First-principles data

CO2* → CO* + O* on Ru(10-15)
functional: rev-vdW-DF2
TS O···C distance (bond cleavage): 1.83 Å
absolute value of the transition-state imaginary frequency, frozen slab: 461 cm⁻¹
Bader charge on the adsorbate in the transition state (net): -1.21 e
zero-point energy contribution to the forward activation barrier: -0.06 eV

the reaction cyclo[CH(O)CHCHCHCHCH]* → C6H6* + O* on Mo(321)
functional: rev-vdW-DF2
TS O···C distance (bond cleavage): 1.79 Å
absolute value of the transition-state imaginary frequency, frozen slab: 440 cm⁻¹
Bader charge on the adsorbate in the transition state (net): -1.57 e
zero-point energy contribution to the forward activation barrier: -0.05 eV